First-principles data

1. SiH₃SiHSiH₃ on CO-precovered (9.6 nm⁻²) Si-terminated tetragonal WSi₂(112), 1.24 nm² cell: rev-vdW-DF2 (remark: the surface itself rearranges; the layer rearranges into a lower form than its reference; the layer has a lower arrangement that the search missed; the search may have missed a lower arrangement of the layer; may include a further rebuilding of the surface; the layer is metastable) shortest Si-Si bond length at the adsorbate/surface interface 2.42 angstrom, longest Si-H bond length in the adsorbate 1.50 angstrom, d_max(Si-Si) within the adsorbate 2.36 angstrom
2. SiHI2 adsorbed on Si-terminated PtSi(011) (axes b < a < c) precovered with 15.8 Si per nm², 1.58 nm² cell: rev-vdW-DF2 (remark: the surface itself rearranges; the search may have missed a lower arrangement of the layer) shortest Si-Si bond length at the adsorbate/surface interface 2.35 angstrom, adsorbate I–Si bond length 2.49 angstrom, adsorbate Si–H bond length 1.49 angstrom
3. cyclo[C(CH₃)(SiH₂)CHCHCHCH] on ZrSi₂(021) with Si termination (cell axes ordered c < a < b): rev-vdW-DF2 shortest Si-Si bond length at the adsorbate/surface interface 2.31 angstrom, shortest Si-Zr distance (adsorbate Si, surface Zr) 2.94 angstrom, shortest H-Zr distance (adsorbate H, surface Zr) 2.14 angstrom, shortest C-Si distance (adsorbate C, surface Si) 2.03 angstrom, shortest C-Zr distance (adsorbate C, surface Zr) 2.63 angstrom, d_max(C-C) within the adsorbate 1.55 angstrom
4. SiH2CH3 adsorbed on Ru/Si-terminated CsCl-type RuSi(110) precovered with 8.2 CH3 per nm², 0.97 nm² cell: rev-vdW-DF2 (remark: the surface itself rearranges; the layer rearranges into a higher form than its reference, and a lower one may exist) shortest Si-Si bond length at the adsorbate/surface interface 2.29 angstrom, shortest Si-Ru distance (adsorbate Si, surface Ru) 2.40 angstrom, shortest H-Ru distance (adsorbate H, surface Ru) 1.66 angstrom, adsorbate C–H bond length 1.10 angstrom, adsorbate C–Si bond length 1.91 angstrom, adsorbate Si–H bond length 1.83 angstrom
5. SiHCl* on TiSi₂(131) (C54 phase, Si/Ti termination, cell with a < b < c): rev-vdW-DF2 shortest Si-Si bond length at the adsorbate/surface interface 2.35 angstrom, shortest Si-Ti distance (adsorbate Si, surface Ti) 2.65 angstrom, shortest Cl-Ti distance (adsorbate Cl, surface Ti) 2.50 angstrom, adsorbate Si–H bond length 1.59 angstrom, adsorbate Si–Cl bond length 2.32 angstrom
6. cyclo[C(CH3)(SiI)CHCHCHCH] adsorbed on Si-terminated HfSi(210) (axes b < c < a): rev-vdW-DF2 (remark: some starts fell apart, so it may be short-lived) shortest Si-Si bond length at the adsorbate/surface interface 2.35 angstrom, shortest Si-Hf distance (adsorbate Si, surface Hf) 2.59 angstrom, shortest I-Hf distance (adsorbate I, surface Hf) 2.93 angstrom, shortest C-Hf distance (adsorbate C, surface Hf) 2.74 angstrom, d_max(C-C) within the adsorbate 1.53 angstrom, adsorbate C–Si bond length 1.99 angstrom